Relaxed structures from a DFT study of an O vacancy near the interface of amorphous Al2O3 on monolayer WSe2

They can include metastable forms and reference structures, such as a clean host or a free molecule. Learned potentials proposed many of the starting structures, and made any amorphous part.

A periodic cell (Al64H8O99Se32W16), relaxed in HSE06+D3(BJ):
219
Lattice="13.1978 0 0 0 11.4296 0 0 0 19.3007" pbc="T T T"
Se 3.898 0.985 1.607
Se 7.211 0.994 1.606
Se 10.508 0.992 1.637
Se 2.245 3.832 1.614
Se 5.554 3.832 1.61
Se 8.852 3.852 1.638
Se 0.589 6.698 1.626
Se 3.903 6.679 1.582
Se 7.214 6.687 1.597
Se 10.502 6.719 1.648
Se 2.246 9.559 1.595
Se 5.554 9.561 1.582
Se 8.863 9.563 1.606
Se 12.147 9.569 1.62
Se 0.617 0.968 1.654
Se 12.143 3.867 1.67
W 5.555 0.035 3.25
W 3.904 8.591 3.226
W 7.198 8.601 3.238
W 2.27 0.021 3.273
W 8.847 0.035 3.269
W 12.153 0.031 3.29
W 0.612 2.892 3.293
W 3.899 2.887 3.268
W 7.202 2.89 3.273
W 10.494 2.894 3.294
W 2.262 5.738 3.255
W 5.555 5.745 3.251
W 8.85 5.755 3.283
W 12.144 5.762 3.304
W 0.606 8.613 3.262
W 10.503 8.618 3.283
Se 0.619 0.978 4.924
Se 3.916 0.981 4.919
Se 7.194 0.983 4.918
Se 10.488 0.982 4.934
Se 2.263 3.847 4.934
Se 5.549 3.846 4.918
Se 8.838 3.844 4.939
Se 12.152 3.845 4.95
Se 0.625 6.705 4.91
Se 3.909 6.697 4.892
Se 7.188 6.713 4.91
Se 10.491 6.721 4.943
Se 2.28 9.533 4.899
Se 5.539 9.549 4.881
Se 8.825 9.551 4.903
Se 12.161 9.56 4.931
H 1.353 7.556 7.03
H 1.617 11.414 7.263
H 9.523 6.227 7.418
O 12.219 0.683 7.762
O 6.909 9.039 7.829
O 1.418 10.656 7.828
O 1.431 2.138 7.931
O 9.455 5.431 7.942
H 7.278 8.133 7.871
O 9.587 10.471 7.874
O 1.298 7.693 7.987
O 4.178 7.386 8.113
O 6.655 0.233 8.24
Al 10.459 0.664 8.224
O 6.866 6.061 8.201
O 7.189 3.266 8.305
O 11.974 6.146 8.315
O 12.087 9.067 8.32
O 4.359 1.852 8.383
O 11.804 3.391 8.381
Al 7.874 10.496 8.434
Al 12.991 2.2 8.478
O 4.429 4.607 8.513
Al 5.207 8.82 8.511
O 4.197 10.241 8.577
Al 12.936 10.659 8.613
Al 5.478 3.202 8.7
Al 12.833 7.5 8.727
Al 10.955 4.824 8.839
Al 7.97 4.877 8.826
Al 5.337 6.203 8.915
Al 5.094 0.32 8.96
Al 8.53 2.239 9.032
Al 2.677 7.305 9.031
Al 2.675 1.957 9.063
Al 10.55 9.548 9.068
Al 2.398 10.272 9.347
O 9.388 3.721 9.545
O 11.337 11.054 9.726
O 2.269 5.803 9.805
O 5.816 7.942 9.87
O 9.827 8.25 9.912
O 2.746 0.44 10.022
O 0.693 10.073 10.015
Al 3.558 4.573 10.123
O 13.165 1.715 10.244
O 2.858 8.649 10.19
O 8.306 10.368 10.154
O 2.504 3.14 10.401
O 7.832 1.64 10.536
O 5.412 3.242 10.5
O 0.112 7.419 10.469
O 4.875 5.767 10.637
O 5.159 0.547 10.703
O 7.617 4.961 10.666
O 10.682 5.504 10.668
Al 0.998 5.95 11.105
Al 11.969 0.706 11.183
Al 9.265 4.425 11.243
Al 8.595 8.904 11.185
O 0.08 4.418 11.265
Al 10.756 7.236 11.303
Al 8.598 0.227 11.435
Al 6.249 1.761 11.438
Al 13.196 9.203 11.396
Al 0.923 2.749 11.499
Al 5.777 7.646 11.547
Al 6.026 4.656 11.558
Al 3.573 0.555 11.654
O 10.255 0.896 11.702
O 11.497 8.823 11.77
O 9.125 7.389 11.985
Al 3.01 8.627 11.983
O 6.947 8.87 12.049
O 10.458 3.447 12.165
Al 11.751 4.683 12.184
O 12.659 10.81 12.262
O 2.051 6.151 12.441
O 3.644 10.303 12.388
O 7.114 0.421 12.512
O 1.887 0.951 12.534
O 1.337 8.832 12.543
O 9.12 10.048 12.508
O 6.637 3.206 12.618
O 6.455 6.306 12.61
O 4.388 7.733 12.626
O 12.576 1.817 12.66
O 11.718 6.434 12.67
O 4.303 1.827 12.784
O 1.813 3.407 13.043
O 4.554 4.69 13.007
O 8.755 5.058 13.119
Al 10.873 9.972 13.106
Al 10.611 1.896 13.244
Al 8.114 6.689 13.151
Al 0.347 0.475 13.481
Al 7.399 9.592 13.635
Al 2.655 5.054 13.678
O 8.761 2.168 13.8
Al 7.95 3.712 13.847
O 12.241 4.243 13.834
Al 5.026 6.378 13.782
Al 2.76 1.907 13.869
Al 5.214 3.126 13.874
O 10.851 0.047 14.073
Al 7.531 0.966 14.107
Al 3.982 10.338 14.118
Al 11.846 7.04 14.298
O 7.929 7.975 14.348
Al 1.215 8.947 14.282
Al 0.509 3.504 14.358
O 11.009 8.654 14.398
O 5.618 9.92 14.598
O 0.53 10.518 14.706
O 3.359 0.41 14.848
O 0.973 1.823 14.846
O 6.58 4.255 14.825
O 3.595 6.131 14.802
O 2.916 9.065 14.825
O 7.956 10.846 14.776
O 6.163 1.754 14.901
O 3.69 3.145 14.924
O 0.253 7.621 14.936
O 11.018 2.289 14.996
O 1.439 4.865 15.004
Al 11.253 4.033 15.333
O 5.883 6.885 15.418
O 11.152 5.921 15.489
Al 10.685 0.619 15.748
O 9.48 4.155 15.952
Al 7.606 7.593 16.086
Al 10.608 8.907 16.137
O 12.853 3.579 16.236
Al 4.433 6.386 16.309
O 9.015 1.167 16.43
Al 5.81 10.122 16.376
O 12.292 0.491 16.55
Al 6.66 4.666 16.519
O 9.448 7.67 16.533
O 9.963 10.438 16.538
Al 0.244 10.548 16.529
Al 8.28 10.891 16.528
Al 3.254 0.491 16.615
Al 3.076 8.931 16.637
Al 6.124 1.734 16.673
Al 0.322 1.828 16.653
Al 3.666 3.445 16.677
Al 0.942 4.788 16.683
Al 9.702 5.899 16.681
Al 0.239 7.781 16.757
O 7.214 9.182 16.795
O 7.805 5.94 16.86
O 12.203 9.039 16.892
O 4.114 10.357 16.936
Al 9.013 2.795 17.016
O 4.888 4.755 16.959
O 1.394 9.147 16.987
O 6.638 0.122 17.062
O 1.555 0.48 17.068
O 4.375 1.838 17.132
O 7.193 3.073 17.221
O 2.083 3.609 17.324
O 3.794 7.571 17.317
O 0.451 6.244 17.444
O 10.25 2.847 18.248
O 10.515 5.468 18.179
H 11.417 5.787 18.249
O 12.816 2.17 18.393
H 11.823 2.358 18.351
H 10.43 3.803 18.415
H 0.013 2.87 18.923

A periodic cell (Al128H16O199Se64W32, charge +2), relaxed in HSE06+D3(BJ):
439
Lattice="13.1978 11.4296 0 -13.1978 11.4296 0 0 0 19.3007" pbc="T T T"
Se 4.006 6.738 1.533
Se 7.319 6.74 1.541
Se 5.657 9.62 1.531
Se 0.721 1.027 1.6
Se -4.242 3.913 1.611
Se -0.957 3.925 1.633
Se 2.345 3.886 1.565
Se -5.874 6.749 1.581
Se -2.594 6.779 1.622
Se 0.69 6.756 1.59
Se -10.839 9.61 1.56
Se -7.527 9.605 1.558
Se -4.225 9.616 1.598
Se -0.949 9.629 1.601
Se 2.351 9.619 1.562
Se 8.967 9.622 1.551
Se -9.188 12.463 1.56
Se -5.874 12.457 1.573
Se -2.58 12.466 1.621
Se 0.722 12.456 1.621
Se 4.007 12.478 1.566
Se 7.315 12.486 1.563
Se 10.613 12.48 1.598
Se -7.545 15.312 1.555
Se -4.243 15.326 1.598
Se -0.946 15.348 1.639
Se 2.356 15.318 1.582
Se 5.663 15.324 1.58
Se -2.584 18.205 1.605
Se 0.704 18.181 1.588
Se 4.018 18.164 1.554
Se -0.944 21.056 1.571
W 0.713 2.943 3.247
W 2.371 5.792 3.209
W 5.657 5.798 3.197
W -9.181 8.643 3.199
W 4.019 8.646 3.183
W -5.89 8.656 3.231
W 0.71 8.669 3.23
W 7.301 8.657 3.182
W -10.826 11.516 3.223
W -7.539 11.513 3.217
W 2.38 11.518 3.234
W 5.662 11.519 3.206
W 8.949 11.517 3.221
W 12.263 11.517 3.243
W -9.198 14.369 3.216
W -5.906 14.362 3.221
W 4.009 14.374 3.235
W 7.307 14.374 3.241
W -4.249 17.238 3.229
W 2.373 17.224 3.223
W 5.663 17.23 3.23
W -2.593 20.112 3.233
W 0.705 20.099 3.22
W -2.6 2.947 3.261
W -4.242 5.809 3.262
W -0.951 5.814 3.269
W -2.585 8.672 3.269
W -4.241 11.518 3.258
W -0.928 11.52 3.274
W -2.597 14.374 3.261
W 0.723 14.375 3.262
W -0.943 17.245 3.262
Se 4.02 6.749 4.845
Se -10.818 9.601 4.844
Se 2.396 9.595 4.848
Se 5.655 9.604 4.838
Se 8.921 9.606 4.848
Se 0.724 1.034 4.885
Se -4.254 3.89 4.91
Se -0.937 3.894 4.913
Se 2.367 3.898 4.886
Se -5.902 6.762 4.895
Se -2.596 6.768 4.922
Se 0.736 6.752 4.862
Se 7.289 6.769 4.853
Se -7.556 9.606 4.861
Se -4.256 9.609 4.901
Se -0.919 9.614 4.912
Se -9.183 12.469 4.874
Se -5.909 12.469 4.888
Se -2.594 12.477 4.92
Se 0.745 12.469 4.903
Se 4.032 12.465 4.883
Se 7.3 12.461 4.879
Se 10.594 12.453 4.893
Se -7.554 15.329 4.862
Se -4.282 15.319 4.871
Se -0.937 15.331 4.914
Se 2.376 15.333 4.903
Se 5.657 15.327 4.89
Se -2.603 18.213 4.88
Se 0.731 18.195 4.864
Se 4.016 18.181 4.868
Se -0.936 21.049 4.887
H -3.25 17.291 6.917
H 1.125 7.368 6.988
H -11.392 10.459 6.998
H 1.992 10.484 7.038
H 1.323 18.636 7.042
H -3.655 6.177 7.369
O -3.553 16.654 7.574
O 12.322 11.893 7.693
O 9.676 10.152 7.774
O -0.651 12.033 7.755
O 1.357 2.138 7.892
O -3.751 5.386 7.897
O 1.144 7.641 7.925
H 7.425 8.316 7.854
H -5.76 8.391 7.868
O 6.941 9.149 7.938
O -6.213 9.251 7.868
O -11.725 10.273 7.879
O 1.632 10.397 7.923
O -3.599 11.098 8.017
O 1.458 13.873 8.018
O 1.273 18.757 8.004
O -6.322 6.088 8.138
O 4.188 7.333 8.129
Al 10.61 11.691 8.06
Al -5.158 16.212 8.148
O 4.205 18.811 8.125
O 6.87 6.005 8.175
O -6.185 14.737 8.19
O -1.485 3.253 8.322
O -1.257 6.074 8.252
O 6.587 11.711 8.258
Al -2.316 12.357 8.316
O 9.116 12.474 8.258
O 7.117 14.75 8.317
Al -0.266 2.085 8.421
O 4.323 4.516 8.399
O -1.213 9.161 8.35
Al 8.014 10.769 8.399
O -6.67 11.814 8.351
O -9.013 13.161 8.375
O 4.331 13.272 8.405
O -1.081 17.047 8.431
O -1.088 20.179 8.361
Al -7.924 8.807 8.504
Al -0.073 10.54 8.544
Al -5.348 10.786 8.506
O -1.848 14.14 8.502
Al -7.901 14.501 8.539
O 4.433 16.067 8.543
Al 5.296 8.74 8.596
O -9.023 10.146 8.639
Al -0.103 13.584 8.578
Al -0.215 21.821 8.576
Al -0.539 7.51 8.688
Al 5.425 14.633 8.705
Al -2.268 4.738 8.786
Al -5.244 4.914 8.789
O 4.259 10.131 8.813
Al -0.377 18.563 8.758
Al 5.327 6.096 8.941
Al 2.596 7.269 8.883
Al -2.397 15.986 8.885
Al 5.376 17.643 8.909
Al 10.56 9.308 9.036
Al -8.235 11.691 9.048
Al 5.071 11.732 9.019
Al 2.711 18.594 9.037
Al -10.675 13.243 9.057
Al 2.68 13.403 9.102
Al 8.337 13.735 9.118
Al -2.707 9.842 9.164
Al -10.79 10.083 9.447
O -4.057 15.271 9.438
O -3.839 3.692 9.526
Al 2.496 10.166 9.55
O 2.069 5.771 9.646
O 11.34 10.875 9.634
O -7.285 7.941 9.841
O -1.801 11.284 9.764
Al 3.304 4.539 9.893
O 5.807 7.708 9.919
O -3.306 8.395 9.897
Al -5.65 14.478 9.911
O 2.337 17.133 9.918
O -3.451 19.551 9.923
O 0.714 10.046 10.05
O -10.524 11.746 10.029
O 2.717 11.867 10.028
O 8.355 10.408 10.131
O 0.667 21.413 10.058
O -0.082 1.636 10.197
O 2.738 8.417 10.232
O -4.792 10.437 10.162
Al 3.686 15.944 10.222
O 0.018 13.253 10.338
O -7.55 14.408 10.349
O 2.798 19.89 10.259
O 2.43 3.068 10.351
O -0.145 7.375 10.451
O 2.584 14.535 10.5
O 5.342 14.762 10.53
O 0.053 18.707 10.497
O -5.573 4.994 10.634
O 4.697 5.479 10.573
O 7.751 13.113 10.622
O -2.586 16.898 10.641
O -2.52 5.511 10.65
O 5.128 12.055 10.734
O -5.432 13.008 10.74
O 4.937 17.273 10.66
O -8.138 11.787 10.794
O -5.718 16.009 10.91
Al 0.817 5.919 10.963
Al 11.93 12.051 11.124
Al -3.944 4.445 11.221
O 0.019 4.375 11.239
Al -4.601 8.913 11.174
Al 8.548 8.915 11.159
Al 1.046 17.352 11.151
Al -2.348 7.293 11.268
Al -1.195 12.229 11.278
Al -2.535 18.623 11.331
Al 8.552 11.662 11.443
O 0.117 15.853 11.362
Al -3.983 15.985 11.375
Al -0.073 20.564 11.414
Al 0.831 2.676 11.493
Al -7.437 7.615 11.522
Al -0.033 9.333 11.477
Al 6.174 13.224 11.544
Al 5.727 7.749 11.621
Al -4.585 11.65 11.556
O 10.234 12.3 11.636
Al -7.113 12.955 11.64
Al 1.069 14.196 11.573
Al -7.394 15.941 11.632
Al 6.075 16.141 11.585
Al -9.75 11.812 11.695
Al 3.556 12.031 11.675
O -2.941 12.342 11.767
O -1.781 20.203 11.755
O -4.013 7.412 11.943
O -1.715 8.927 11.856
Al 2.697 7.914 11.98
O -6.247 8.849 12.02
O 6.884 8.963 12.017
O -4.2 18.768 11.966
O -2.767 3.433 12.119
Al 2.851 19.672 12.091
Al -1.507 4.696 12.164
O -2.786 14.909 12.17
Al -1.438 16.085 12.238
O 2.033 6.209 12.26
O -0.422 10.92 12.267
O -0.619 22.193 12.255
O -9.716 10.154 12.415
O 3.574 10.412 12.362
O 9.077 10.031 12.507
O -4.119 10.054 12.533
O -11.383 12.349 12.522
O 1.857 12.579 12.526
O 2.13 17.792 12.469
O -0.642 1.796 12.608
O -6.702 6.303 12.628
O 6.369 6.313 12.573
O 4.305 7.669 12.637
O 1.254 8.754 12.574
O 7.083 11.835 12.561
O 6.641 14.697 12.64
O 1.202 20.2 12.592
O -1.455 6.457 12.666
O -8.76 7.713 12.687
O -6.133 11.699 12.658
O -6.72 14.504 12.697
O -1.609 17.825 12.705
O -8.923 13.155 12.771
O -0.702 13.287 12.765
O 4.339 13.329 12.806
O 1.771 3.405 12.995
O 4.481 4.629 13.019
O 4.541 16.174 13.025
O -4.413 5.089 13.1
Al -5.04 6.735 13.124
Al 10.82 9.957 13.101
O 1.849 14.974 13.105
Al -2.437 9.95 13.207
Al 10.582 13.322 13.193
O -4.525 16.497 13.187
Al -5.187 18.125 13.188
Al -2.612 13.34 13.298
Al 0.263 0.441 13.479
Al 0.359 11.993 13.533
Al 2.609 5.011 13.619
Al -5.894 9.626 13.62
Al 7.319 9.665 13.624
Al 2.685 16.57 13.732
O -1.005 4.233 13.791
Al 4.993 6.34 13.792
O -4.495 13.586 13.781
O 8.749 13.614 13.759
Al -5.348 15.109 13.844
Al 5.088 17.827 13.835
Al -10.505 13.273 13.866
Al 2.802 13.406 13.908
Al 5.233 14.628 13.909
Al 7.99 15.19 13.888
O -0.981 15.685 13.891
Al 3.92 10.342 14.037
O 10.819 11.48 14.046
Al -8.044 14.464 13.96
Al -9.298 10.233 14.11
O -2.407 11.463 14.129
Al 7.53 12.425 14.141
Al -5.661 12.356 14.235
Al 0.45 3.487 14.325
Al -1.376 7.059 14.308
O -5.289 7.992 14.34
O 7.82 8.007 14.336
Al 1.183 9.003 14.305
Al -1.434 18.459 14.329
Al 1.121 20.366 14.321
Al 0.52 15.016 14.417
O -2.256 20.079 14.401
O -2.243 8.651 14.46
O -7.64 9.888 14.608
O 5.567 9.943 14.569
O 3.516 6.108 14.746
O 0.517 10.577 14.725
O 0.454 21.945 14.72
O 0.934 1.815 14.815
O 2.881 9.082 14.83
O -5.271 10.778 14.846
O 7.921 10.859 14.793
O -9.899 11.776 14.83
O 3.333 11.868 14.84
O -6.706 15.66 14.837
O 6.582 15.742 14.838
O 3.632 17.598 14.844
O -2.206 2.288 14.946
O 1.371 4.883 14.925
O -10.372 8.998 14.864
O 6.169 13.237 14.921
O 0.985 13.322 14.87
O -9.585 14.509 14.924
O 0.221 7.663 14.952
O -7.075 13.139 14.97
O 3.708 14.63 14.965
O 1.425 16.403 15.043
O 0.162 19.04 14.979
O -2.249 13.732 15.053
Al -1.994 4.03 15.29
O 5.801 6.854 15.402
Al -1.986 15.471 15.387
O -2.086 5.911 15.461
O -7.308 6.914 15.483
O -2.112 17.347 15.529
Al 10.647 12.064 15.723
Al -2.562 12.054 15.799
O -3.782 4.149 15.884
O -3.791 15.589 15.965
Al -5.601 7.603 16.088
Al 7.535 7.61 16.084
Al -2.657 20.346 16.144
O -0.394 3.587 16.183
Al -2.616 8.933 16.204
Al 4.334 6.367 16.28
Al 5.766 10.156 16.345
O -0.351 15.044 16.259
Al -7.437 10.093 16.389
O -4.294 12.595 16.384
O 8.969 12.618 16.386
Al 4.435 17.841 16.366
O 9.919 10.459 16.541
Al 8.238 10.906 16.537
O 12.248 11.95 16.541
Al -6.616 16.09 16.533
Al 6.653 16.119 16.545
O -3.824 19.103 16.521
Al 0.181 21.993 16.548
Al 0.301 1.85 16.648
Al 0.881 4.802 16.621
O -3.766 7.683 16.559
Al 3.049 8.955 16.632
O -3.266 10.464 16.637
Al 0.227 10.584 16.556
Al -4.973 10.845 16.593
Al -9.993 11.883 16.599
Al 3.232 11.937 16.608
O -0.93 11.952 16.56
Al 3.592 3.404 16.679
Al -3.518 5.907 16.668
Al -10.195 8.908 16.675
Al -7.126 13.133 16.744
Al 6.098 13.186 16.69
Al 0.305 13.288 16.673
Al 3.661 14.904 16.721
Al 0.926 16.27 16.729
Al -3.582 17.327 16.694
Al 0.222 7.812 16.772
O -6.021 9.168 16.834
O 7.145 9.192 16.791
Al 0.157 19.223 16.799
O 4.792 4.736 16.936
O -5.387 5.947 16.878
O -1.012 9.071 16.924
O -9.139 10.328 16.939
O 4.084 10.374 16.941
O -5.479 17.379 16.853
O -1.07 20.486 16.911
O 1.37 9.18 17
Al -4.255 14.218 17.005
Al 8.975 14.236 16.995
O 4.889 16.208 17.002
O 1.32 20.584 17.019
O -6.618 11.518 17.118
O 6.603 11.569 17.063
O -11.69 11.911 17.057
O 1.533 11.942 17.078
O -8.889 13.24 17.144
O 4.35 13.283 17.147
O -6.074 14.504 17.249
O 7.171 14.521 17.24
O 1.984 3.575 17.256
O 3.706 7.551 17.288
O 2.072 15.088 17.347
O 0.416 6.249 17.411
O 3.737 18.993 17.371
O 0.383 17.697 17.503
O -2.683 5.45 18.145
O -2.968 2.856 18.202
H -1.774 5.755 18.195
O -2.996 14.234 18.218
O -2.784 16.875 18.195
H -1.414 2.371 18.319
H -1.413 13.767 18.346
H -1.888 17.21 18.283
O -0.417 2.199 18.371
H -2.784 3.813 18.373
O -0.417 13.611 18.403
H -2.828 15.189 18.402
H -0.04 2.914 18.894
H -0.058 14.335 18.928
